First-principles data

Crystal & Symmetry & Case & Method & Result \\
\hline
(010) Nb2O8TiZn surface & C2/c, no. 15 & slab: large & the study of adsorption in HSE06 (starting from r²SCAN's structures) & HSE06 adsorption energy of OH 2.00 eV \\
(001) CuRe2Ti3 surface & P4/mmm, no. 123 & - & the study of adsorption in HSE06 (starting from r²SCAN's structures) & HSE06 adsorption energy of OH -1.62 eV; HSE06 ΔE_ads(Cl) -2.26 eV; difference in adsorption energy (Cl minus OH) at the HSE06 level -0.646 eV \\